DFT results

Crystal	Space group	System	Method	Remark	Result
a-Al<sub>2</sub>O<sub>3</sub> with a surface OH coverage of 7.2 per nm²	-	reaction OH* + aniline → NHPh* + H2O, 1.11 nm² cell, gas at 10 Pa	transition-state theory on optB88-vdW//r2SCAN+rVV10	r2SCAN+rVV10 missed its lab check on sticking probabilities; one patch of a glass that a learned potential made; the slab has a lower form	log10 of the net rate per site in s⁻¹ at 150 °C, ignoring competing reactions -5.0; log10 of the net rate per site in s⁻¹ at 250 °C, ignoring competing reactions -2.1; log10 of the net rate per site in s⁻¹ at 350 °C, ignoring competing reactions -1.8; log10 of the net rate per site in s⁻¹ at 450 °C, ignoring competing reactions -1.7
reaction H2O* + O* → 2 OH* on Si-terminated C49-TiSi2(021) (axes a < c < b)	-	-	rev-vdW-DF2	not checked against measurements	reaction energy with each species adsorbed separately -0.95 eV
homogeneous gas reaction in which IrCl(CO)<sub>3</sub> and AlH(CH<sub>3</sub>)<sub>2</sub> swap ligands to yield IrH(CO)<sub>3</sub> and Al(CH<sub>3</sub>)<sub>2</sub>Cl	-	-	r2SCAN-D4//ωB97X-D3(BJ)	not checked against measurements	H(products) − H(reactants) at 298 K -107.3 kJ/mol
gas-phase reaction GaMe2(NHEt) → GaMe2(NH2) + C2H4	-	-	transition-state theory on CCSD(T)//PBE0-D3(BJ)	not checked against measurements; a lower saddle may have been missed	log10 of the high-pressure-limit rate constant in s⁻¹ at 200 °C -18.9; log10 of the high-pressure-limit rate constant in s⁻¹ at 300 °C -13.3; log10 of the high-pressure-limit rate constant in s⁻¹ at 400 °C -9.2
V_O in amorphous In-Zn-O (In:Zn = 1:1 at. ratio)	-	mean over samples	r2SCAN + transition-state theory	a learned potential made the glass; not checked against measurements	log10 D (cm²/s) at 100 °C, E<sub>F</sub> at the CBM, with trapping in charge state 0 -17.7; log10 D (cm²/s) at 200 °C, E<sub>F</sub> at the CBM, with trapping in charge state 0 -14.5; log10 D (cm²/s) at 300 °C, E<sub>F</sub> at the CBM, with trapping in charge state 0 -12.4; log10 D (cm²/s) at 400 °C, E<sub>F</sub> at the CBM, with trapping in charge state 0 -10.9
BP	No. 216	Bi on P's site at the coherent twin boundary on (111), a rotation twin, charge 0, relative to its site in the bulk	HSE06 on r2SCAN geometries (VASP)	not checked against measurements	site energy ΔE in a hexagonal (h) stacking environment, 1.0 Å from the centre of the planar defect towards the cation-terminated face -0.163 eV; segregation energy E<sub>seg</sub> (negative if favorable) in locally cubic stacking, 1.6 Å from the fault center on the anion-face side -0.029 eV
(Al, V) co-doped monoclinic HfO<sub>2</sub> (P21/c) with 6.25% Al and 6.25% V on the cation sites	-	stress-free, one quasi-random Hf28Al2V2O64 cell	r2SCAN+rVV10	not checked against measurements	mean optical dielectric constant 4.75
gaseous InMe2Et	-	name: ethyldimethylindium	B2GP-PLYP-D3(BJ)//ωB97X-D3(BJ)	not checked against measurements	vertical ionization potential 8.55 eV; adiabatic IP 7.52 eV; adiabatic electron affinity (AEA) 0.23 eV; anion vertical detachment energy 0.95 eV
amorphous SiO<sub>2</sub> surface with 4.1 OH nm⁻²	-	etch step (*O)3Si(OH) + HF(g) → (*O)2SiF(OH) + *OH (HF breaking the Si-O back bond), at a site where one Si atom starts bonded to O at 1.60, O at 1.63, O at 1.64, O at 1.64 Å, 1.45 nm² cell	transition-state theory on ωB97M-V//r2SCAN+rVV10 with a CCSD(T) cluster correction	r2SCAN+rVV10 missed its lab check on barriers; a higher saddle may lie on the way; one patch of a glass that a learned potential made; one site of one small amorphous model; the surface is metastable, as it has a lower form	log10 r (r in s⁻¹ per free site) from the gas phase at 1 Torr, 25 °C -12.9; log10 r (r in s⁻¹ per free site) from the gas phase at 1 Torr, 250 °C -6.4; log10 r (r in s⁻¹ per free site) from the gas phase at 1 Torr, 600 °C -2.9; log10 of the rate constant (s⁻¹) from the adsorbed state at 25 °C -11.8; log10 of the rate constant (s⁻¹) from the adsorbed state at 250 °C -1.5; log10 of the rate constant (s⁻¹) from the adsorbed state at 600 °C 4.0
chlorine-terminated Si(001)-2×1 surface, in-plane strain −3.0% (positive = tensile)	-	reaction GeH4(g) + Cl* → H* + GeH3Cl(g) (exchange with a surface group; the two bonds swap partners) at a surface Si atom, 2.22 nm² cell	r2SCAN+rVV10	not checked against measurements; includes a rearrangement after desorption	ΔE‡_overall, largest rise from any state to a subsequent one, desorption step included 1.77 eV
Gd,Ta-codoped polar orthorhombic ZrO<sub>2</sub> (Pca2₁) with 6.25% Gd and 6.25% Ta on the cation sites	-	stress-free, one quasi-random Zr28Gd2Ta2O64 cell, single domain, axis 1 the long one and 3 along the polarization as counted from fluorite	r2SCAN+rVV10	not checked against measurements	stiffness tensor element c<sub>44</sub> 85 GPa; stiffness tensor element c<sub>55</sub> 86 GPa; stiffness tensor element c<sub>66</sub> 122 GPa
monoclinic HfO2	P21/c	Sn on Hf's site next to a vacancy of O, charge +1, spin 1/2, on the O site with 3 Hf at a mean 2.08 Å, about C1 symmetry, nucleus: Hf with 6 O at 2.01 to 2.21 Å, 3.38 Å from the atom with the most spin	DD-PBE0 on HSE06 geometries	this charge is never the stable one; the isotropic part lacks core polarization	isotropic component of the ¹⁷⁷Hf hyperfine tensor 12.7 MHz; ¹⁷⁷Hf anisotropic hyperfine parameter b (A∥ = a + 2b) 1.43 MHz
low-density a-InGaZnO<sub>4</sub> (ρ = 5.24 g/cm³)	-	O atom (bonded to 1 In, 1 Ga and 1 Zn at 1.82 to 2.09 Å) (the lower in coupling of 2 such), defect-free, quenched sample 5	HSE06 on r2SCAN geometries	such values missed their lab check; a learned potential made the glass	¹⁷O quadrupolar coupling constant C_Q 4.70 MHz
interstitial hydrogen near the interfaces of Si<sub>3</sub>N<sub>4</sub> with the two polar faces of GaN	-	5.4 Å into the GaN from interface 2, the N face, (000-1), of GaN against Si3N4, bonded to 1 Ga + 1 N at charge +1, bonded to 3 Ga at charge -1	HISS	one site in one model; a metastable level in HSE06; the H stays a proton, with its electrons on the stack's own atoms; the same calculation in HSE06 missed its lab check	energy of the +1/0 transition level relative to the valence-band edge of GaN 3.95 eV; energy of the 0/-1 transition level relative to the valence-band edge of GaN 2.44 eV
SiClOC(CH<sub>3</sub>)(CHC(CH<sub>3</sub>)(O))(ads) → SiOC(CH<sub>3</sub>)(CHC(CH<sub>3</sub>)(O))(ads) + Cl(ads) on CoSi(100) (Co/Si-terminated)	-	-	harmonic transition-state theory on RPBE//rev-vdW-DF2	a lower path, on which other bonds change too, may exist	log10 of the rate constant of the forward reaction in s⁻¹ at 200 °C 7.5; log10 of the rate constant of the forward reaction in s⁻¹ at 300 °C 8.5; log10 of the rate constant of the forward reaction in s⁻¹ at 400 °C 9.2; log10 of the reverse reaction rate per site in s⁻¹ at unit coverages and 300 °C 8.8
reaction SbBr<sub>3</sub>(g) → SbBr<sub>2</sub>(g) + Br(g)	-	-	B2GP-PLYP-D3(BJ)//ωB97X-D3(BJ)	not checked against measurements	BDE at 0 K 2.74 eV
MoO<sub>2</sub>Cl<sub>2</sub>* → MoO<sub>2</sub>Cl* + Cl* on Mo(110) already carrying 10.7 × 10¹⁴ H adatoms/cm²	-	1.12 nm² cell	harmonic transition-state theory on r2SCAN+rVV10//rev-vdW-DF2	the same calculation in rev-vdW-DF2 missed its lab check on clean surfaces' barriers; the layer rearranges into a higher form than its reference, and a lower one may exist; it may split as it lands; may be too fast, as any rise to the separated fragments isn't counted	log10 of the rate constant of the forward reaction in s⁻¹ at 200 °C 8.0; log10 of the rate constant of the forward reaction in s⁻¹ at 300 °C 8.8; log10 of the rate constant of the forward reaction in s⁻¹ at 400 °C 9.5
amorphous Si3N4 with 4.3 NH2 and 4.3 NH per nm²	-	tetrakis(ethylmethylamido)hafnium adsorbed on a full inhibitor layer of acetic acid (bound by AcOH + NH2* → C2H3O2* + NH3; 4.3 per nm²), 1.16 nm² cell, gas at 10 Pa	transition-state theory on optB88-vdW//r2SCAN+rVV10	not checked against measurements; crowded by its periodic images; one patch of a glass that a learned potential made; the slab has a lower form; with estimated vibrations	log10 θ<sub>eq</sub> of the intact molecule at 250 °C, neglecting reactions -5.0
the gas-phase reaction PH3 + NH3 → PH2(NH2) + H2	-	-	CCSD(T)//PBE0-D3(BJ)	not checked against measurements	molar enthalpy of reaction, Δ_rH_m, at 298 K 41.0 kJ/mol
amorphous InGaZnO_x (In/Ga/Zn molar ratio 10/1/1)	-	O atom (bonded to 3 In; 3.52 Å from the defect) at an O vacancy holding one H (charge -1; as H on metal; the missing O was bonded to 4 In; nearest metals In at 1.7 Å, In at 1.9 Å, In at 2.2 Å, In at 3.1 Å and In at 3.7 Å)	HSE06 on r2SCAN geometries	such values missed their lab check; a learned potential made the glass; it may ionize in a larger cell; metals trap two of the electrons, and in HSE06 such forms are almost never as stable as charge +1	¹⁷O quadrupolar coupling constant C_Q 4.83 MHz
third transition state for cleavage of the Ge–O bond in the GeO<sub>2</sub> cluster model GeF<sub>3</sub>-OGe(OH)<sub>3</sub> by HF<sub>2</sub>⁻ in aqueous solution	-	3 further explicit waters, etchant at 1 mol/L, associative path; at this point: Ge-O breaks and 3 H transfers	ωB97M-V/SMD//B3LYP-D4	-	Wiberg bond order (WBO) of the germanium–oxygen bond to the leaving group 0.05; IAO atomic charge at the Ge centre 1.90 e; IAO partial charge of the leaving oxygen atom -0.86 e
the reaction CHOH* → HCO* + H* on Ni/Si-terminated NiSi(010) (axes b < a < c)	-	-	harmonic transition-state theory on RPBE//rev-vdW-DF2	-	log10 of the rate constant of the forward reaction in s⁻¹ at 200 °C 7.7; log10 of the rate constant of the forward reaction in s⁻¹ at 300 °C 8.6; log10 of the rate constant of the forward reaction in s⁻¹ at 400 °C 9.3; log10 of the reverse reaction rate per site in s⁻¹ at unit coverages and 300 °C 1.7
Zr + Bi system (two neutral atoms in free space)	-	lowest electronic state found, classical scattering by the repulsive part of the potential, Bi striking Zr at rest, by laboratory energy	scalar-relativistic r2SCAN	not checked against measurements	−(1/N)(dE/dx)_n at E = 329 eV 824 eV Å²; −(1/N)(dE/dx)_n at E = 987 eV 1560 eV Å²; −(1/N)(dE/dx)_n at E = 3291 eV 2930 eV Å²; −(1/N)(dE/dx)_n at E = 9873 eV 4840 eV Å²
gas-phase reaction Al(CH3CH(CH3)O)(CH3)2 + SiH3OH → Al(CH3CH(CH3)O)(OSiH3)(CH3) + CH4	-	second reactant: a molecular model of a lone silanol, in its smallest model; surface modeled: silica	transition-state theory with Eckart tunneling on PW6B95-D3(BJ)//ωB97X-D3(BJ)	not checked against measurements; overstated, as the saddle lies below the reactants	log10 rate constant (cm3 molecule-1 s-1, 100 °C, high-P limit) -13.5; log10 rate constant (cm3 molecule-1 s-1, 200 °C, high-P limit) -14.0; log10 rate constant (cm3 molecule-1 s-1, 300 °C, high-P limit) -14.3; log10 rate constant (cm3 molecule-1 s-1, 400 °C, high-P limit) -14.5